HISS gives AlAgV4C2 [P-6m2, no. 187] a near-Fermi-level density of states (DOS, window half-width ≈ 0.2 eV) of 0.438 states/eV per atom.
r2SCAN predicts that CoVGe [P6_3/mmc, no. 194] (-0.8% equibiaxial strain in (0001)) (remark: doubtful: the average over energy may be far from the value at the Fermi level itself, and can even change the other way) has a near-Fermi-level density of states (DOS, window half-width ≈ 0.2 eV) of 0.986 states/eV per atom.